WInNaF6 (P-31c) by r²SCAN+U -> average QTAIM atomic volume of Na 8.4 Å^3, average QTAIM atomic volume of In 31.2 Å^3, average QTAIM atomic volume of W 11.3 Å^3, average QTAIM atomic volume of F 17.5 Å^3
Ga6Ca5O14 (Cmc21) by r2SCAN -> electron effective mass 0.40 mₑ
Ag3CuSb3Se8 (R-3m) by r2SCAN -> first-neighbor distance r(Cu–Se) 2.62 Å, first-neighbor distance r(Ag–Se) 2.79 Å, first-neighbor distance r(Sb–Se) 2.83 Å
BaH2O (P4/nmm) by r2SCAN -> average QTAIM atomic volume of Ba 24.9 Å^3, average QTAIM atomic volume of O 17.2 Å^3, average QTAIM atomic volume of H 7.0 Å^3
Y6CAs2 (P21/c) by r2SCAN -> modulus of rigidity 40.8 GPa, Young's modulus 101 GPa, Poisson ratio 0.24, density ρ 5.15 g/cm3, K 63.1 GPa, elastic anisotropy index Aᵁ 0.44
BaYAgTe2Se (Cmcm) by r²SCAN+rVV10 -> Vzz(Y) 1.50 ×10²¹ V/m², yttrium electric field gradient (EFG) asymmetry parameter 0.81, Vzz(Te) 12.0 ×10²¹ V/m², tellurium electric field gradient (EFG) asymmetry parameter 0.20, Vzz(Se) 7.17 ×10²¹ V/m², selenium electric field gradient (EFG) asymmetry parameter 0.96
Ga2BaGe2O8 (P21/c) by r²SCAN shifted to the HSE06 gap -> principal refractive index at 589 nm (axis inclined 5° to c) 1.68, n(589 nm) nearly ⊥ bc 1.69, refractive index nb at 589 nm 1.69
AgCoInF6 (P-31c) by r²SCAN+U -> Vzz(Ag) 0.135 ×10²¹ V/m², silver electric field gradient (EFG) asymmetry parameter 0.00, Vzz(Co) 9.57 ×10²¹ V/m², cobalt electric field gradient (EFG) asymmetry parameter 0.00, magnitude of e²qQ/h at the Co site 97.2 MHz, highest Co NQR frequency 20.8 MHz
Ir4MnY2Ge3 (P-4m2) by r2SCAN -> maximum local spin magnetic moment μ_spin within a sphere 3.53 μ_B
CoBiO3 (Pnma) by r²SCAN+U -> Vzz(Bi) -19.6 ×10²¹ V/m², bismuth electric field gradient (EFG) asymmetry parameter 0.72, magnitude of e²qQ/h at the Bi site 200 MHz, highest Bi NQR frequency 31.8 MHz, Vzz(Co) 12.9 ×10²¹ V/m², cobalt electric field gradient (EFG) asymmetry parameter 0.22
Na2DyMoO8P (Ibca) by r2SCAN -> valence-band separation Ev1 − Ev2 0.00 eV
La2Fe3Co (R-3m) by r2SCAN -> La atomic magnetic moment μ(La) -0.44 μ_B, Co atomic magnetic moment μ(Co) 1.47 μ_B, Fe atomic magnetic moment μ(Fe) 2.71 μ_B
Al2Co5GeB2 (P4/mbm) by r2SCAN -> g(EF) 0.30 per eV per atom
Tl2LiBSe4 (I-4) by r²SCAN+rVV10 -> calculated Eg 0.55 eV
Co2Y5 (C2/c) by r2SCAN -> maximum local spin magnetic moment μ_spin within a sphere 0.94 μ_B, altermagnetic stabilisation energy, min E_other − min EAM -10 meV per magnetic atom
RhCaIO6 (P-31c) by r2SCAN -> mn* parallel to the (001) plane 1.3 mₑ, electron effective mass me* along the c direction 0.98 mₑ